Calculated properties

According to B3LYP-D4/C-PCM, the third transition state in the aqueous oxidation of the Ge-Si bond of GeH(OH)2-SiH3 (a cluster model of SiGe) by H2O2 with HCl (3 further explicit waters, etchant at 1 mol/L, its parts already together, multistep oxidation; at this point: 3 H transfers) has an internuclear distance of the scissile Ge–Si bond to the leaving group of 5.573 angstrom and an imaginary frequency magnitude of 817 cm-1.
According to B3LYP-D4/C-PCM, the first intermediate on the OH⁻ route, with N(CH3)4⁺, for aqueous cleavage of the Ge–Si bond of GeH(OH)2–SiH3 (cluster model of SiGe) (3 further explicit waters, etchant at 1 mol/L, its parts already together, associative path; at this point: adduct) has an internuclear distance of the scissile Ge–Si bond to the leaving group of 2.398 angstrom.
At the B3LYP-D4/C-PCM level, the initial TS of Ge–Si bond oxidation in Ge(OH)3–SiH3 (SiGe cluster model) by H2SO5 in aqueous solution (3 further explicit waters, etchant at 1 mol/L, its parts already together, multistep oxidation; at this point: Si-O forms, Ge-Si breaks and 2 H transfers) shows an internuclear distance of the scissile Ge–Si bond to the leaving group of 2.453 angstrom and an imaginary frequency magnitude of 167 cm-1.
According to B3LYP-D4/C-PCM, the third transition state in the aqueous oxidation of the Ge-Si bond of Ge(OH)3-SiH3 (a cluster model of SiGe) by HO2⁻ (3 further explicit waters, etchant at 1 mol/L, multistep oxidation; at this point: Ge-O forms and O-O breaks) has an internuclear distance of the scissile Ge–Si bond to the leaving group of 2.887 angstrom, an imaginary frequency magnitude of 272 cm-1, a Ge···O distance for the bond being formed of 2.544 angstrom and an angle θ between the incipient bond and the bond to the leaving group (LG) of 36 degrees.